DFT results

HSE06 run on rutile germanium dioxide, Ti at the Ge position finished: nearest-neighbor Ti-O distance (charge state 0) = 1.92 angstrom, off-center displacement of Ti (charge state 0) = 0.00 angstrom, nearest-neighbor Ti-O distance (charge state -1) = 1.98 angstrom, off-center displacement of Ti (charge state -1) = 0.00 angstrom
r2SCAN on r2SCAN+rVV10 geometries run on (0001) surface of β-Si3N4 with NH2 and NH coverages of 6.0 and 6.0 nm⁻², N atom (in F4H2MoN; bonded to 2 H and Mo) of the adsorbed product of the step N-MoF5* + NH3 → N-MoF4(NH2)* + HF (earlier: MoF6 binds at N-H and loses F as HF), at a coverage of 0.67/nm² (remark: the product may have lower forms) finished: initial-state Bader charge of N (no core hole) = -1.23 e
PBEsol on HSE06 geometries run on monoclinic HfO2 [P21/c], interstitial Mo, charge +2, spin 1, about Ci symmetry, nucleus: O with 1 Mo at 2.05 Å and 3 Hf at 2.16 to 2.20 Å, 2.05 Å from the atom with the most spin, mean of 2 alike (remark: the ground state is unsure) finished: Fermi contact hyperfine coupling a_iso of ¹⁷O = -0.30 MHz, axial component of the ¹⁷O hyperfine tensor, (A∥ − A_iso)/2 = 3.64 MHz, ¹⁷O quadrupole coupling constant = 2.03 MHz, Voronoi spin population of the atom = 0.111 electrons
r2SCAN+rVV10 run on ZrO2 with the tetragonal P42/nmc structure, on a (111) polar-phase template at +2% epitaxial strain, each phase in its own minimum-energy orientation finished: mean atomic charge of Zr from Bader analysis = 2.69 e, mean atomic charge of O from Bader analysis = -1.35 e
ωB97M-V/C-PCM//B3LYP-D4 run on neutral aqueous hydrolysis of Si(OSiH3)3–OH (a cluster mimicking SiO2) at the Si–O bond, associative pathway in pure water, 3 extra explicit H2O (remark: this method missed its lab check) finished: Gibbs free energy of the reactant complex relative to the separated reactants at 25 °C = 18.9 kJ mol⁻¹, free energy of intermediate 1 (adduct) at 25 °C with respect to the separated reactants = 55.9 kJ mol⁻¹, Gibbs free energy of the second intermediate (adduct) relative to the separated reactants at 25 °C = 87.0 kJ mol⁻¹, Gibbs free energy of the third intermediate (adduct) relative to the separated reactants at 25 °C = 57.4 kJ mol⁻¹, Gibbs energy ΔG of the post-reactive complex relative to the reactants at infinite separation (25 °C) = 21.7 kJ mol⁻¹
rev-vdW-DF2 on r2SCAN+rVV10 geometries run on individual Zn atom on a free-standing graphene membrane with one C vacancy, its 3 undercoordinated neighbours replaced by N (remark: the same calculation in r2SCAN+rVV10 missed its lab check) finished: depth of the deepest binding site below the free-atom energy (positive if bound) = 1.57 eV, saddle-point energy for passing through, measured from the free-atom limit = -0.26 eV, energy at the most stable site relative to an adatom on the pristine sheet = -1.45 eV, energy at the through-sheet saddle point with respect to an adatom on the defect-free sheet = -0.14 eV
ωB97M-V//ωB97X-D3(BJ) run on gas-phase dissociation ZnH(OSiMe3)⁻ → Zn(OSiMe3)⁻ + H (remark: not checked against measurements) finished: reaction energy for dissociation at 0 K = 1.58 eV
LDA run on magnesium-doped wurtzite ZnO (33.3% of cation sites), (0001) film, 0% biaxial strain, Zn32Mg16O48 SQS cell, homogeneous polarization switching via the h-BN-like structure (remark: not checked against measurements) finished: polarization switching barrier = 211.2 meV per formula unit, energy of the switched state referenced to the as-built state, dopants staying on the same sites = -0.1 meV per formula unit
DD-r2SCAN run on rock-salt magnesium oxide, Au at the Mg position, ground-state configuration in each charge state (remark: the supercell may bias an open shell's anisotropy; not checked against measurements) finished: biaxial strain coefficient of the defect formation energy ((001) plane, tensile positive), lowest value over all orientations, charge state 0 = -217 meV/%, upper bound over defect orientations of the formation energy change per unit tensile biaxial strain in the (001) plane, defect charge 0 = -43 meV/%, minimum ∂E_form/∂ε over orientations, uniaxial tension along [110] with lateral relaxation, charge state 0 = -102 meV/%, rate of change of the formation energy with uniaxial-stress tensile strain along [110], q = 0, highest value over orientations = -20 meV/%
HISS run on an O vacancy with added 2 H near the interface of amorphous Al2O3 on amorphous InGaZnO4, 0.2 Å into the amorphous InGaZnO4 from interface 1 (remark: one site in one model; a lower structure may be missing; the passivant doesn't stay bonded at the defect; an unsure charge correction; its depth differs with its charge; not checked against measurements) finished: E_bind(2 H) referenced to free atoms, positive for binding, at EF = EV of a-InGaZnO4 = 11.46 eV, Eb relative to 2 free H atoms (positive if bound), EF at midgap of a-InGaZnO4 = 7.90 eV
rev-vdW-DF2 run on Si(CH3)3 on the (110) surface of tungsten (remark: this method missed its lab check) finished: reaction energy to form it from the gases CH4, SiH4 and H2 = -0.54 eV
ωB97M-V//ωB97X-D3(BJ) run on gaseous RhCp(CO)(SMe2), name: carbonyl(cyclopentadienyl)(dimethyl sulfide)rhodium finished: C 2p contribution to the orbital from which the electron is removed in vertical ionisation = 50 %, Rh 4d contribution to the orbital from which the electron is removed in vertical ionisation = 40 %, O 2p contribution to the orbital from which the electron is removed in vertical ionisation = 5 %, root-mean-square (RMS) radius of the orbital from which the electron is removed in vertical ionization = 2.0 angstrom
r2SCAN+rVV10 run on HCl-adsorbed rutile TiO2(110) (surface density 2.6 HCl nm⁻², no preadsorbed species), 1.15 nm² supercell (remark: sensitive to the slab's thickness) finished: change in vacuum level on surface modification, aligned to the potential in the slab interior = 0.43 eV
RPBE + a Boltzmann size-effect model run on RhSi [Pnma], averaged over orientations, single crystal with fully diffuse surfaces (remark: not checked against measurements; its bulk resistivity comes from a calculation that missed its lab check) finished: ρ_film (5 nm, 295 K) = 192 μΩ cm, ρ_film (10 nm, 295 K) = 158 μΩ cm, ρ_film (20 nm, 295 K) = 141 μΩ cm, ρ_film (50 nm, 295 K) = 131 μΩ cm
scalar-relativistic r2SCAN run on pair of neutral Zr and Sb atoms in vacuum, energetically most favorable electronic state identified finished: ε_HOMO(R = 0.8 Å) = -4.24 eV, ε_HOMO(R = 0.9 Å) = -4.27 eV, ε_HOMO(R = 1 Å) = -4.07 eV, ε_HOMO(R = 1.1 Å) = -3.61 eV, ε_HOMO(R = 1.2 Å) = -3.69 eV, ε_HOMO(R = 1.3 Å) = -4.07 eV
DD-RSH-CAM run on wurtzite beryllium oxide [No. 186], Ni interstitial finished: nearest-neighbor Ni-O distance (charge state +3) = 1.83 angstrom, nearest-neighbor Ni-O distance (charge state +2) = 1.85 angstrom, nearest-neighbor Ni-O distance (charge state +1) = 1.87 angstrom, nearest-neighbor Ni-O distance (charge state 0) = 1.75 angstrom, nearest-neighbor Ni-O distance (charge state -1) = 1.82 angstrom, nearest-neighbor Ni-O distance (charge state -2) = 1.76 angstrom
harmonic transition-state theory on r2SCAN+rVV10//rev-vdW-DF2 run on the reaction BO* → B* + O* on Si-terminated NiSi2(111) (remark: the same calculation in rev-vdW-DF2 missed its lab check on barriers) finished: log10 of the forward rate constant in s⁻¹ at 200 °C = -11.5, log10 of the forward rate constant in s⁻¹ at 300 °C = -7.2, log10 of the forward rate constant in s⁻¹ at 400 °C = -4.1, log10 of the reverse reaction rate per site in s⁻¹ at unit coverages and 300 °C = 9.7
ωB97M-V//ωB97X-D3(BJ) run on the gas-phase dissociative ionization e⁻ + TiF2(NMe2)2 → TiF(NMe2)2 + F⁺ + 2 e⁻ (remark: not checked against measurements) finished: Eth (thermochemical, 0 K) = 23.41 eV
HSE06 on r2SCAN geometries run on amorphous Ga-Zn oxide (Ga:Zn = 5:1), Ga atom (neighbours O at 1.81, 1.82 and 1.84 Å; H at 1.56 Å; nearest metal Ga at 2.81 Å; 1.56 Å from the defect) at an O vacancy holding two H (charge +2; as one H on metal and a hydroxyl; the missing O was bonded to 3 Ga; nearest metals Ga at 1.8 Å, Ga at 1.9 Å, Ga at 2.2 Å, Ga at 3.4 Å and Ga at 3.7 Å) (remark: such values missed their lab check; a learned potential made the glass) finished: nuclear quadrupole coupling constant C_Q of ⁷¹Ga = -14.3 MHz, quadrupole asymmetry parameter η = 0.87
r2SCAN+rVV10 run on zinc blende AlN with Sc on 27.1% of the cation sites, stress-free, one quasi-random Al35Sc13N48 cell finished: mean atomic charge of Al from Bader analysis = 2.48 e, mean atomic charge of Sc from Bader analysis = 1.86 e, mean atomic charge of N from Bader analysis = -2.32 e
HSE06 on r2SCAN geometries run on a-InGaO (In:Ga = 1:1), O atom (bonded to 3 Ga; 2.96 Å from the defect) at an O vacancy holding two H (charge 0; as two H on metals; the missing O was bonded to 1 In and 2 Ga; nearest metals Ga at 1.9 Å, Ga at 2.0 Å, In at 2.2 Å, In at 3.2 Å and Ga at 3.2 Å) (remark: such values missed their lab check; a learned potential made the glass) finished: electric quadrupole coupling constant C_Q of the O-17 nucleus = 5.67 MHz
PBE0-D3(BJ)//ωB97X-D3(BJ) run on gas-phase ion-pair formation e⁻ + Si(vinyl)F2 → SiF2⁻ + C2H3⁺ + e⁻ (remark: not checked against measurements) finished: Eth (thermochemical, 0 K) = 10.47 eV
r2SCAN+rVV10 run on ZrO2:Zn (Pca2₁, 3.12% cation-site substitution, 1.56% of O sites vacant for charge balance), 0 GPa, Zr31ZnO63 quasirandom supercell, single configuration finished: effective CN of Zn = 5.0, mean Zn bond length = 2.086 angstrom, effective CN of Zr = 6.7, mean Zr bond length = 2.142 angstrom, effective CN of O = 3.4, mean O bond length = 2.140 angstrom
B3LYP-D4/C-PCM run on the aqueous cleavage of the Si-N bond of Si(NH2)2F-NHSiH3 (a cluster model of silicon nitride) by NH3, 3 further explicit waters, etchant at 1 mol/L, associative path (remark: this method missed its lab check; probably overstates the barrier, as another protonated group would leave first; ωB97M-V's Si-N barriers are far below those from measured etch rates) finished: free energy rise between the two structures that determine the ωB97M-V barrier (25 °C) = 97.2 kJ mol⁻¹